Simulation summary

compound, case, theory, remark, result
Ru(C6H6)(ads) → Ru(ads) + C6H6(ads) on Ru(10-15), -, RPBE//rev-vdW-DF2, -, activation energy (E_a) relative to the adsorbed reactant state 1.15 eV
O loss from IrO(MeC(NMe)2)* on Ir(111) giving Ir(MeC(NMe)2)* + O*, "Me-amd: N,N'-dimethylacetamidinate", r²SCAN+rVV10//rev-vdW-DF2, "the same calculation in rev-vdW-DF2 missed its lab check; the barrier may be far too high, as the path may not begin at the reactant's lowest pose", activation energy (E_a) relative to the adsorbed reactant state 1.22 eV
CH2CHCCH(a) → CH2CHCC(a) + H(a) on the Mo(111) facet, -, r²SCAN+rVV10//rev-vdW-DF2, the same calculation in rev-vdW-DF2 missed its lab check, activation energy (E_a) relative to the adsorbed reactant state 0.37 eV; E_TS − E(gas-phase reactant) -4.15 eV
Cl loss from Ta(CH3)3Cl2* to give Ta(CH3)3Cl* and Cl* on the N-terminated (10-11) facet of epsilon-TaN, -, RPBE//rev-vdW-DF2, it probably has a faster way to split, activation energy (E_a) relative to the adsorbed reactant state 0.20 eV; E_TS − E(gas-phase reactant) -1.34 eV
"cleavage of fluorine from surface-bound AlF2, with AlF and F both staying adsorbed, on Al3Ta(110) terminated by aluminum", -, r²SCAN+rVV10//rev-vdW-DF2, the same calculation in rev-vdW-DF2 missed its lab check; the top lies below the separated reactants or products, activation energy (E_a) relative to the adsorbed reactant state 0.76 eV
Al(CH3)Cl2(a) → Al(CH3)Cl(a) + Cl(a) on the Rh(211) facet, -, optB88-vdW//rev-vdW-DF2, the same calculation in rev-vdW-DF2 missed its lab check, activation energy (E_a) relative to the adsorbed reactant state 0.05 eV; E_TS − E(gas-phase reactant) -2.63 eV
reaction Mo((CH3)3CN)2N* → Mo((CH3)3CN)N* + (CH3)3CN* on Mo/N-terminated β-Mo2N(001), -, rev-vdW-DF2, this method missed its lab check; the program warned about an electronic state; the saddle has no imaginary mode on a rigid slab, activation energy (E_a) relative to the adsorbed reactant state 0.89 eV
reaction SiHN(CH3)2* → SiN(CH3)2* + H* on Ru/Si-terminated CsCl-type RuSi(110), -, RPBE//rev-vdW-DF2, -, activation energy (E_a) relative to the adsorbed reactant state 0.12 eV
CH3OH(a) → CH2OH(a) + H(a) on the W(110) facet, -, RPBE//rev-vdW-DF2, -, activation energy (E_a) relative to the adsorbed reactant state 0.91 eV; E_TS − E(gas-phase reactant) 0.58 eV
dissociation of C2H5* into C2H4* and H* on Si-terminated hexagonal MoSi2(10-11), -, optB88-vdW//rev-vdW-DF2, the same calculation in rev-vdW-DF2 missed its lab check; the surface itself rearranges, activation energy (E_a) relative to the adsorbed reactant state 1.36 eV
reaction C2* → 2 C* on Ni-terminated δ-Ni2Si(100) (axes b < a < c), -, RPBE//rev-vdW-DF2, the surface itself rearranges, activation energy (E_a) relative to the adsorbed reactant state 2.25 eV
decomposition of surface-bound CCHCHC to 2 surface-bound CHC fragments on nitrogen/titanium-terminated TiN(100), -, optB88-vdW//rev-vdW-DF2, the same calculation in rev-vdW-DF2 missed its lab check; a much lower path may exist, activation energy (E_a) relative to the adsorbed reactant state 1.74 eV
CHCHCHCHCHCHCCH(a) → CHCHCHCHCHCHCC(a) + H(a) on the Cu(111) facet, -, optB88-vdW//rev-vdW-DF2, the same calculation in rev-vdW-DF2 missed its lab check, activation energy (E_a) relative to the adsorbed reactant state 1.38 eV
surface reaction cyclo[CH(CH3)CH2CH2CH2CH2](ads) → cyclo[C(CH3)CH2CH2CH2CH2](ads) + H(ads) on Al3Sc(111) with mixed Al/Sc termination, -, optB88-vdW//rev-vdW-DF2, the same calculation in rev-vdW-DF2 missed its lab check, activation energy (E_a) relative to the adsorbed reactant state 1.24 eV; E_TS − E(gas-phase reactant) 0.59 eV
SiI2CH2CHCH2 dissociation into CH2CHCH2 and SiI2 on the Si-terminated (011) surface of IrSi (lattice axes b < a < c), -, rev-vdW-DF2, this method missed its lab check, activation energy (E_a) relative to the adsorbed reactant state 1.28 eV
Al(CH3)3(ads) → Al(CH3)2(ads) + CH3(ads) on RuAl(100) with Al termination, -, optB88-vdW//rev-vdW-DF2, the same calculation in rev-vdW-DF2 missed its lab check, activation energy (E_a) relative to the adsorbed reactant state 0.91 eV; E_TS − E(gas-phase reactant) -0.56 eV